First-principles data

compound  space group  method  remark  result
BaZn3Al2  Pnma  DFT-r2SCAN  -  formation energy -0.25 eV/atom
Na7Ba8AgTe8F8  P-42m  r²SCAN+rVV10  -  magnetic moment 0.00 μB/atom
Rb2La2S3  R-3m  vdW-DF-cx  -  magnetic moment 0.00 μB/atom
Sr3SiO5  I4/mcm  HISS  -  theoretical band gap by HISS 6.49 eV; theoretical excess of the least direct gap over the band gap by HISS 0.03 eV
CsLa3Eu2  P-3m1  r²SCAN+rVV10  -  volume 43.4 Å³/atom
Ba4PbMo5O10F20  P1  DFT-r2SCAN  -  magnetic moment 0.00 μB/atom
Li11Sr4Ca4CuP4N16  P1  DFT-HSE06  -  magnetic moment 0.00 μB/atom
Ca2MgSn2S5  R-3m  r²SCAN+rVV10  -  formation energy -1.45 eV/atom
Y6RuO12  R-3  DFT-r2SCAN  the magnetic order is undecided  largest atomic moment 1.10 μB; magnetisation 0.09 T; lead of parallel spins over the best other order 1 meV per magnetic atom
W4PoTe11O48  P-1  r²SCANh  -  theoretical band gap 2.57 eV
Ti13S14  Pm  a learned potential, on slabs that it relaxed and DFT didn't  -  mean surface energy of the equilibrium shape, from slabs that a learned potential relaxed and DFT didn't 0.93 J/m²; share of the equilibrium shape on its main form of face, from slabs that a learned potential relaxed and DFT didn't 62 %; flatness of the equilibrium shape, from slabs that a learned potential relaxed and DFT didn't 3.1; elongation of the equilibrium shape, from slabs that a learned potential relaxed and DFT didn't 1.11; sphericity of the equilibrium shape, from slabs that a learned potential relaxed and DFT didn't 0.72
NaMn2FeO6  C2/m  r²SCAN+U  -  mean surface energy of the equilibrium shape 0.71 J/m²; share of the equilibrium shape on its main form of face 48 %; flatness of the equilibrium shape 2.52; elongation of the equilibrium shape 1.01; sphericity of the equilibrium shape 0.78; formation energy of a 5 nm particle -1.773 eV per atom
TaPd  P4/nmm  DFT-r2SCAN  -  shear modulus 78 GPa; Young's modulus 210 GPa
CaSiTeO6  P312  r²SCAN+rVV10  -  magnetic moment 0.00 μB/atom
scheelite-type AgIO4  -  DFT-r2SCAN  -  magnetic moment 0.00 μB/atom
tetragonal AgGaS2  -  PBE0  -  magnetic moment 0.00 μB/atom